crystal & case & theory & remark & harmonic frequency ω of the band's lowest-frequency mode [1/cm] & harmonic wavenumber of the highest mode in the band [1/cm] \\
\hline
hydroxylated α-Al$_2$O$_3$(0001) surface with 15.3 bridging OH groups per nm² & band of the O-H stretch of weakly hydrogen-bonded OH bonded to two Al (3 modes per cell) at the reacting site after the step O-H* + HfI4 → O-HfI3* + HI, 1.4 nm² surface cell & r²SCAN+rVV10 & such values missed their lab check in r2SCAN+rVV10; the product may have lower forms & 3741 & 3754 \\
otherwise H-terminated Si(001)-2×1 & band of the antisymmetric Ge-H stretch of GeH3 bonded to Si (mixed with the antisymmetric Ge-H stretch of GeH3 bonded to Ge; 2 modes per cell) at the reacting site after the step Ge2H6(g) → GeH3* + GeH3* (at the two atoms of one dimer (bare Si and bare Ge)), 2.4 nm² surface cell & r²SCAN+rVV10 & the product may have lower forms & 2133 & 2137 \\